Compound, Symmetry, Theory, Remark, Shear modulus (VRH average) [GPa], VRH-averaged elastic modulus E [GPa], Elastic stiffness c11 [GPa], Elastic stiffness c12 [GPa], Elastic stiffness c13 [GPa], Elastic stiffness c33 [GPa]
MnCo3Fe2Ni2, P-4m2, PBEsol, not the ground state, 121.6, 319.5, 377.9, 241.1, 238.1, 384.0